Calculated properties

BeMnS2 (I-42d), at 4.5 GPa
functional: PBEsol
net magnetic moment: 0.00 μB/atom

Mn3Ga (P63/mmc, hexagonal)
functional: PBEsol+SOC
remark: not the ground state
net magnetic moment: 0.78 μB/atom
lab value: Mn3Ga (D0_22, I4/mmm): saturation moment per atom 0.1 μB

Ca2CrO4 (I4/mmm)
functional: OFR2
net magnetic moment: 0.29 μB/atom

FeCo2Ni9 (P4/mmm, tetragonal), at 4 GPa
functional: HSE06
net magnetic moment: 1.24 μB/atom